Simulation summary

With r2SCAN, we obtain for the B1 yttrium monosulfide (110) surface (top layer a half layer of YS, then YS) a surface energy σ of 1.0 J m⁻².